formula	functional	valence offset (film less substrate) [eV]	conduction offset (film less substrate) [eV]
R-3m KLaS2(10-14) on F-43m InP(110)	r²SCAN+rVV10 with HSE06 band edges	-1.30	0.768
Pm-3m CsCl(110) on P-421m BaS3(100), fit 2	r²SCAN+rVV10 with HSE06 band edges	-2.15	1.98